Formula & Symmetry & System & Method & Remark & Formation energy [eV] \\
\hline
NiCo2Ti & #123 & neutral Ni vacancy, 32-atom cell, from the pure elements & DFT-PBEsol & - & 2.35 \\
Hf5ScN6 & #12 & neutral Sc-on-Hf antisite defect (site 2 of 3), 36-atom cell, from the pure elements & DFT-HSE06 & doubtful: it includes the strain energy of another functional's geometry & -1.00 \\
CuPt3Ca3 & #63 & neutral C at an interstitial site, 42-atom cell, from the pure elements & DFT-PBEsol & - & 1.96 \\
CaRhCoP2 & I-4m2 & neutral Rh-on-Co antisite, 25-atom cell, from the pure elements & DFT-PBEsol & - & -0.41 \\
Ca2PdIn & P4/mmm & neutral Ca-on-Pd antisite, 32-atom cell, from the pure elements & vdW-DF3-opt2 & doubtful: it includes the strain energy of another functional's geometry & 1.90 \\
Pd4Ni2Ge2Si & Amm2 & neutral Si vacancy, 36-atom cell, from the pure elements & DFT-r2SCAN & - & 3.38 \\
Al2GaAu3 & #11 & neutral Al self-interstitial, 24-atom cell, from the pure elements & DFT-PBEsol & - & 1.32 \\
Zr2Hf3C2N3 & #107 & neutral N vacancy (site 3 of 3), 50-atom cell, from the pure elements & DFT-HSE06 & doubtful: it includes the strain energy of another functional's geometry & 3.37 \\
ordered Mg1.5Zn0.5In & #123 & neutral In vacancy, 24-atom cell, from the pure elements & DFT-PBEsol & - & 0.94 \\
ordered Sn0.125Ge0.8125Si0.0625 & #156 & neutral Sn-on-Ge antisite defect (site 9 of 13), 48-atom cell, from the pure elements & MACE-MPA-0 (machine-learned potential) & - & 0.18 \\
Pt3LaSb & #107 & neutral Pt vacancy (9-fold site), 25-atom cell, from the pure elements & PET-MAD-S 1.6 (machine-learned potential) & - & 1.59 \\
SnAg7Au3 & #156 & neutral O at an interstitial site, 33-atom cell, from the pure elements & DFT-PBEsol & doubtful: a reported test of magnetic order or of stability may not show what is said of it & -0.48 \\